Calculated properties

orthorhombic AlInZnO₄ [Imma]
functional: DFT (LDA)
remark: doubtful: it includes the strain energy of another functional's geometry
E_f: -2.28 eV/atom

monoclinic IrLi₄O₄ [C2/m]
functional: vdW-DF-C09
remark: not the ground state; doubtful: it includes the strain energy of another functional's geometry
E_f: -1.54 eV/atom

tetragonal Ti₃C₂N [I4/mmm]
functional: r2SCAN+rVV10+SOC
E_f: -1.41 eV/atom

tetragonal AgZrHf [I4mm]
functional: hybrid DFT (HSE06)
remark: doubtful: it includes the strain energy of another functional's geometry
E_f: -0.11 eV/atom

tetragonal In₂Ni₄Ti₄SbAs [I4̄]
functional: DFT (PBEsol)
E_f: -0.54 eV/atom

cubic Fe₃Ge [Pm3̄n]
functional: DFT (LDA)
remark: doubtful: it includes the strain energy of another functional's geometry
E_f: -0.06 eV/atom

Ba2Ni2SnSbGe4 [Amm2]
functional: hybrid DFT (HSE06)
E_f: -0.46 eV/atom

orthorhombic NbW₂VC₄ [Cmmm]
functional: PET-MAD-S 1.6 (machine-learned potential)
E_f: -0.22 eV/atom